Computed values

When NbV₄Mn₅(1 0 1) (P4/mmm) (11.3 Å slab) is calculated with PET-OMat-S (machine-learned potential), the surface energy is 3.0 J/m².
We ran MS-B86bl on the (100) surface of BaNi3P2 (C2/m) (6.6 Å film) (remark: doubtful: it includes the strain energy of another functional's geometry) and found that its surface energy is 0.9 J/m².
We ran r²SCAN on Cs₂CuMnCl₆(1 0 0) (I4/mmm) (10.8 Å slab) and found that its surface energy is 0.2 J/m².
When the (100) surface of VCo3Ni4 (I4/mmm) (5.2 Å film) is calculated with MACE-MPA-0 (machine-learned potential), the surface energy is 2.6 J/m².
We ran PET-OMat-S (machine-learned potential) on MoRuNi(0 1 0) (P2₁/m) (6.3 Å slab) and found that its surface energy is 2.4 J/m².
We ran GGA-PBEsol on ordered Sn₀.₅Ge₁.₅C(11-20) (P3m1) (3.6 Å slab) and found that its surface energy is 0.8 J/m².
We ran HSE on Mg₂AuAg(1 1 0) (Fm-3m) (9.2 Å slab) (remark: doubtful: it includes the strain energy of another functional's geometry) and found that its surface energy is 0.9 J/m².
We ran LDA on alpha-TeO₂(1 0 0) (P4₁2₁2) (7.3 Å slab) (remark: doubtful: it includes the strain energy of another functional's geometry) and found that its surface energy is 0.6 J/m².
When Pu₂TaRh₉(0001) (P-3m1) (6.8 Å slab) is calculated with GGA-PBEsol, the surface energy is 2.1 J/m².
We ran r²SCAN on TeSO₄(0 1 0) (Ima2) (12.3 Å slab) and found that its surface energy is 0.5 J/m².
We ran GGA-PBEsol on YAsSe(0 1 0) (Pnma) (7.7 Å slab) and found that its surface energy is 1.0 J/m².
When the (100) surface of Ta4Mo (I4/m) (7.3 Å film) is calculated with HSE (remark: doubtful: it includes the strain energy of another functional's geometry), the surface energy is 3.2 J/m².
We ran r2SCAN+rVV10 on Mg₂Si(1 0 0) (P4/nmm) (10.3 Å slab) (remark: doubtful: it includes the strain energy of another functional's geometry) and found that its surface energy is 1.0 J/m².
When AcZnAsO(1 0 0) (P4/nmm) (4.1 Å slab) is calculated with HSEsol (remark: doubtful: it includes the strain energy of another functional's geometry), the surface energy is 0.8 J/m².
When the (010) surface of La4N2O3 (C2/m) (3.7 Å film) is calculated with SevenNet-0+D3(BJ) (machine-learned potential), the surface energy is 0.9 J/m².
We ran GGA-PBEsol on Ni₃Cu(1 0 0) (Imm2) (4.9 Å slab) and found that its surface energy is 2.6 J/m².
When Na₃Ca₂BiO₆(0 0 1) (Fddd) (14.9 Å slab) is calculated with HSE, the surface energy is 1.0 J/m².
When CdHgZnSe₃(0 1 0) (Cm) (10.5 Å slab) is calculated with GGA-PBEsol, the surface energy is 0.3 J/m².
We ran HSE on the (100) surface of ScZr2Ni2 (P4/mbm) (14.5 Å film) (remark: doubtful: it includes the strain energy of another functional's geometry) and found that its surface energy is 1.6 J/m².
When Rh₃In₄(0001) (R-3m) (14.5 Å slab) is calculated with HSE (remark: doubtful: it includes the strain energy of another functional's geometry), the surface energy is 1.1 J/m².
When the (100) surface of Cd2ZnSeTe2 (Cmc21) (13.2 Å film) is calculated with sX-LDA (remark: doubtful: it includes the strain energy of another functional's geometry), the surface energy is 0.3 J/m².
When ordered HgS₀.₅Te₀.₅(1 1 0) (I-42d) (8.8 Å slab) is calculated with r²SCAN, the surface energy is 0.2 J/m².
We ran optB88-vdW on VW₈(1 0 0) (I4/mmm) (18.8 Å slab) (remark: doubtful: it includes the strain energy of another functional's geometry) and found that its surface energy is 4.2 J/m².
When Ti₂TaGe(1 1 0) (P4/mmm) (9.4 Å slab) is calculated with r²SCAN, the surface energy is 1.9 J/m².
When Ti₄Al₅(1 1 0) (I4/mmm) (12.2 Å slab) is calculated with HSE (remark: doubtful: it includes the strain energy of another functional's geometry), the surface energy is 2.0 J/m².
We ran HSEsol+SOC on NbRu₅Al₄(1 1 0) (P4/mmm) (4.3 Å slab) (remark: doubtful: it includes the strain energy of another functional's geometry) and found that its surface energy is 2.8 J/m².
When WRh₃(3 1 1) (Pm-3m) (10.4 Å slab) is calculated with PET-OMAD-S (machine-learned potential), the surface energy is 2.8 J/m².
When Pd₃Au₂Al(0 1 0) (Cmmm) (12.4 Å slab) is calculated with r²SCAN, the surface energy is 1.5 J/m².
When the (010) surface of Ta2Au (Fmmm) (10.6 Å film) is calculated with HSEsol (remark: doubtful: it includes the strain energy of another functional's geometry), the surface energy is 2.6 J/m².
When Nb₂CN(1 1 0) (Cmc2₁) (8.2 Å slab) is calculated with GGA-PBEsol, the surface energy is 2.9 J/m².
We ran r2SCAN+rVV10 on TiMnSb(0 0 1) (P4/nmm) (18.1 Å slab) (remark: doubtful: it includes the strain energy of another functional's geometry) and found that its surface energy is 0.8 J/m².
When 3R-CuGaO₂(10-10) (6.9 Å slab) is calculated with r²SCAN, the surface energy is 1.9 J/m².